| Crystal | Symmetry | System | Functional | Remark | Result |
|---|---|---|---|---|---|
| gaseous La(iPrCp) | - | name: (isopropylcyclopentadienyl)lanthanum | CCSD(T)//ωB97X-D3(BJ) | not checked against measurements; a ground state's spin is unsure | adiabatic ionization energy (the cation is rearranged) 4.63 eV |
| indium phosphide | - | P self-interstitial, μ_tot(q = 0) = 1 μB, μ_tot(q = -1) = 0 μB | DD-r2SCAN + one-dimensional multiphonon theory with HSE06 coupling | such values missed their lab check badly, and real capture can be far faster | direct multiphonon capture cross-section at 300 K (electron capture at charge 0) 1.5e-16 cm² |
| ZrO2 | P42/nmc | Sc on Zr's site | HSE06 | less sure for a partly filled d or f shell; the host's gap may be too narrow; not checked against measurements | transition level above valence band (+1/-1) 1.52 eV |
| S adsorbed on clean Ru(10-10), coverage 17.4 nm⁻² | - | surface area of 0.92 nm² per cell | r2SCAN+rVV10 | a rebuilt layer, which a real surface needn't reach; from a provisional projection; r2SCAN+rVV10's magnetism here may be an artefact | mean ICOHP of the intact back bonds to Ru before the modification (surface Ru bonded to 1 S of the added atoms) -1.45 eV; mean ICOHP of the intact back bonds to Ru after the modification (surface Ru bonded to 1 S of the added atoms) -1.45 eV |
| clean Mo(110) surface after addition of 10.7 N/nm² | - | recoil ejection of N from the surface, N atom 0.33 Å below the topmost atom, with 3 N-Mo bonds to the surface, 10.2 eV recoil along the outward surface normal, 0.84 nm² cell, 0 K, single trajectory | r2SCAN molecular dynamics | - | force pulling the N back (at 4.63 fs) 3.32 eV/Å; force pulling the N back (at 9.69 fs) 3.87 eV/Å; force pulling the N back (at 14.42 fs) 3.21 eV/Å; force pulling the N back (at 20.76 fs) 2.34 eV/Å; force pulling the N back (at 27.67 fs) 2.22 eV/Å; force pulling the N back (at 36.48 fs) 1.86 eV/Å |
| the reaction Al(CH3)2ClI* → Al(CH3)2Cl* + I* on Al/Cu-terminated θ-CuAl2(101) | - | - | harmonic transition-state theory on optB88-vdW//rev-vdW-DF2 | the same calculation in rev-vdW-DF2 missed its lab check on barriers | log10 of the forward rate constant in s⁻¹ (200 °C) 9.9; log10 of the forward rate constant in s⁻¹ (300 °C) 10.4; log10 of the forward rate constant in s⁻¹ (400 °C) 10.8; log10 of the backward rate constant in s⁻¹ (300 °C, per site at unit coverages) 6.2 |
| Ge4SeS3 | P-1 | Ga atom occupying a Ge lattice site, alloy with ordered site occupancy, 2i crystallographic site with 3 adjacent sulfur atoms, 2.44 Å away on average | r2SCAN+rVV10 | - | Bader charge of the Ga atom (defect charge +1) 1.10 e; Bader charge of the Ga atom (defect charge 0) 0.88 e; Bader charge of the Ga atom (defect charge -1) 0.63 e |
| 4H-silicon carbide | - | interstitial Cl atom, 4H polytype, +1 charge state, defect concentration 1×10²⁰ cm⁻³, free-carrier scattering neglected, directionally averaged | PBEsol (partly with r2SCAN force constants) + T-matrix and Boltzmann transport | the same calculation in r2SCAN missed its lab check on dopants that give free carriers; the defect's scattering is probably a little low | lattice thermal conductivity at 300 K (free paths limited by boundaries to 20 nm) 24.5 W/(m K); lattice thermal conductivity at 300 K (free paths limited by boundaries to 100 nm) 52.1 W/(m K); lattice thermal conductivity at 300 K (free paths limited by boundaries to 1000 nm) 95.0 W/(m K) |